Computed values

| formula | space group | case | method | result |
|---|---|---|---|---|
| bismuth titanium oxide Bi₂Ti₂O₇ | Ima2 | point defect Hᵢ | the study of a defect in HSE06 (with r²SCAN's lattice and size correction) | interstitial hydrogen's donor level below the conduction-band bottom, by HSE06 0.54 eV; defect's acceptor level by HSE06, above the valence-band top 3.27 eV; defect's deepest level by HSE06, from the nearer band edge 0.54 eV; formation energy of interstitial H⁺ at the valence-band top, from H2 gas, by HSE06 -1.83 eV |
| gallium tungsten nitride Ga₂WN₄ | R3̄ | point defect Hᵢ | the study of a defect in HSE06 (with r²SCAN+rVV10's lattice and size correction) | interstitial hydrogen's donor level below the conduction-band bottom, by HSE06 0.44 eV; defect's deepest level by HSE06, from the nearer band edge 0.44 eV; formation energy of interstitial H⁺ at the valence-band top, from H2 gas, by HSE06 -1.42 eV |
| lithium gallium oxide Li₃GaO₃ | R3̄ | point defect Hᵢ | the study of a defect in HSE06 (on r²SCAN+rVV10's structures) | interstitial hydrogen's donor level below the conduction-band bottom, by HSE06 1.18 eV; defect's acceptor level by HSE06, above the valence-band top 4.63 eV; defect's deepest level by HSE06, from the nearer band edge 1.18 eV |
| MoO3 | I-42d | interstitial H | the study of a defect in HSE06 (in r²SCAN's lattice) | interstitial hydrogen's donor level below the conduction-band bottom, by HSE06 0.31 eV; defect's deepest level by HSE06, from the nearer band edge 0.31 eV; formation energy of interstitial H⁺ at the valence-band top, from H2 gas, by HSE06 -3.45 eV |